DFT results

| formula | space group | theory | result |
|---|---|---|---|
| K3CeP2 | Ibam | r2SCAN+rVV10 | field gradient Vzz (P) 2.94 ×10²¹ V/m²; field gradient's asymmetry (P) 0.18 |
| Cd(PF6)Cl | P1 | r2SCAN+rVV10 | field gradient Vzz (Cd) -14.5 ×10²¹ V/m²; field gradient's asymmetry (Cd) 0.31; field gradient Vzz (P) -1.10 ×10²¹ V/m²; field gradient's asymmetry (P) 0.99; field gradient Vzz (Cl) 18.2 ×10²¹ V/m²; field gradient's asymmetry (Cl) 0.41 |
| SrAgSb2 | Pnma | r2SCAN+rVV10 | field gradient Vzz (Sr) 1.41 ×10²¹ V/m²; field gradient's asymmetry (Sr) 0.33; quadrupole coupling size (Sr) 10.4 MHz; highest NQR line (Sr) 1.72 MHz; field gradient Vzz (Ag) 0.92 ×10²¹ V/m²; field gradient's asymmetry (Ag) 0.03 |
| MgScHf2N4 | Imma | r2SCAN | field gradient Vzz (Mg) 0.03 ×10²¹ V/m²; field gradient Vzz (Sc) 0.26 ×10²¹ V/m²; field gradient's asymmetry (Sc) 0.50; quadrupole coupling size (Sc) 1.38 MHz; highest NQR line (Sc) 0.288 MHz |
| ScCo2Si4 | Pnma | r2SCAN | field gradient Vzz (Sc) 2.26 ×10²¹ V/m²; field gradient's asymmetry (Sc) 0.20; quadrupole coupling size (Sc) 12.0 MHz; highest NQR line (Sc) 2.56 MHz |
| Sr2GaTaO6 | Fm-3m | r2SCAN | field gradient Vzz (Sr) 0.00 ×10²¹ V/m²; field gradient Vzz (Ga) 0.00 ×10²¹ V/m²; field gradient Vzz (Ta) 0.00 ×10²¹ V/m²; field gradient Vzz (O) 3.39 ×10²¹ V/m²; field gradient's asymmetry (O) 0.00; quadrupole coupling size (O) 2.10 MHz |
| Ca4PtGa | C2/c | r2SCAN | field gradient Vzz (Ga) 6.64 ×10²¹ V/m²; field gradient's asymmetry (Ga) 0.19; quadrupole coupling size (Ga) 27.4 MHz; highest NQR line (Ga) 13.8 MHz |
| VFe4Sn | F-43m | r2SCAN | field gradient Vzz (V) 0.00 ×10²¹ V/m²; field gradient Vzz (Fe) -11.7 ×10²¹ V/m²; field gradient's asymmetry (Fe) 0.00; field gradient Vzz (Sn) 0.00 ×10²¹ V/m² |
| BaPdAuGa2 | P4/nmm | r2SCAN | field gradient Vzz (Ba) -0.52 ×10²¹ V/m²; field gradient's asymmetry (Ba) 0.00; quadrupole coupling size (Ba) 2.99 MHz; highest NQR line (Ba) 1.50 MHz; field gradient Vzz (Pd) -3.32 ×10²¹ V/m²; field gradient's asymmetry (Pd) 0.00 |
| MgMnAu2 | P4/mmm | r2SCAN | field gradient Vzz (Mg) 0.25 ×10²¹ V/m²; field gradient's asymmetry (Mg) 0.00; quadrupole coupling size (Mg) 1.19 MHz; highest NQR line (Mg) 0.356 MHz; field gradient Vzz (Mn) -0.69 ×10²¹ V/m²; field gradient's asymmetry (Mn) 0.00 |
| Rb3Sr2UO6 | C2/m | r2SCAN+U | field gradient Vzz (Sr) 8.63 ×10²¹ V/m²; field gradient's asymmetry (Sr) 0.04; quadrupole coupling size (Sr) 63.6 MHz; highest NQR line (Sr) 10.6 MHz |
| Ti3RuSe6 | R-3 | r2SCAN | field gradient Vzz (Ru) 1.51 ×10²¹ V/m²; field gradient's asymmetry (Ru) 0.00; quadrupole coupling size (Ru) 16.8 MHz; highest NQR line (Ru) 5.05 MHz; field gradient Vzz (Se) 9.69 ×10²¹ V/m²; field gradient's asymmetry (Se) 0.29 |
| Mg3Ta2O8 | C2/c | r2SCAN | field gradient Vzz (Ta) -11.0 ×10²¹ V/m²; field gradient's asymmetry (Ta) 0.33; quadrupole coupling size (Ta) 844 MHz; highest NQR line (Ta) 179 MHz |
| Cs6AuH3Br2 | C2/m | r2SCAN+rVV10 | field gradient Vzz (Br) 1.62 ×10²¹ V/m²; field gradient's asymmetry (Br) 0.16; quadrupole coupling size (Br) 12.1 MHz; highest NQR line (Br) 6.07 MHz |
| BaAuGa2Ge | I4mm | r2SCAN | field gradient Vzz (Ba) 6.19 ×10²¹ V/m²; field gradient's asymmetry (Ba) 0.00; quadrupole coupling size (Ba) 35.3 MHz; highest NQR line (Ba) 17.7 MHz; field gradient Vzz (Ga) 5.12 ×10²¹ V/m²; field gradient's asymmetry (Ga) 0.76 |
| CsDyMo2O8 | P2/c | r2SCAN | field gradient Vzz (Cs) 7.19 ×10²¹ V/m²; field gradient's asymmetry (Cs) 0.40; quadrupole coupling size (Cs) 0.596 MHz; highest NQR line (Cs) 0.126 MHz; field gradient Vzz (Mo) -8.09 ×10²¹ V/m²; field gradient's asymmetry (Mo) 0.43 |
| Y5Pd2 | C2/c | r2SCAN | field gradient Vzz (Pd) 11.2 ×10²¹ V/m²; field gradient's asymmetry (Pd) 0.83; quadrupole coupling size (Pd) 178 MHz; highest NQR line (Pd) 48.4 MHz |
| Ba2ZrS4 | P2_1/m | r2SCAN+rVV10 | field gradient Vzz (Zr) 4.74 ×10²¹ V/m²; field gradient's asymmetry (Zr) 0.26; quadrupole coupling size (Zr) 20.2 MHz; highest NQR line (Zr) 5.97 MHz |
| BaSrInWO6 | C2/c | r2SCAN+U | field gradient Vzz (W) 5.62 ×10²¹ V/m²; field gradient's asymmetry (W) 0.37 |
| Pd6CuSb | P4/mmm | r2SCAN | field gradient Vzz (Cu) 1.02 ×10²¹ V/m²; field gradient's asymmetry (Cu) 0.00; quadrupole coupling size (Cu) 5.41 MHz; highest NQR line (Cu) 2.71 MHz; field gradient Vzz (Sb) -2.20 ×10²¹ V/m²; field gradient's asymmetry (Sb) 0.00 |
| Tl2Se3 | C2/c | r2SCAN+rVV10 | field gradient Vzz (Tl) -11.4 ×10²¹ V/m²; field gradient's asymmetry (Tl) 0.32 |
| Mg2In12Sn5 | C2/m | r2SCAN | field gradient Vzz (Mg) 0.76 ×10²¹ V/m²; field gradient's asymmetry (Mg) 0.87; quadrupole coupling size (Mg) 3.68 MHz; highest NQR line (Mg) 0.994 MHz |
| RaP3 | P2_1/c | r2SCAN+rVV10 | field gradient Vzz (Ra) -12.0 ×10²¹ V/m²; field gradient's asymmetry (Ra) 0.40 |
| Cs2Te | Pnma | r2SCAN+rVV10 | field gradient Vzz (Te) 0.76 ×10²¹ V/m²; field gradient's asymmetry (Te) 0.16 |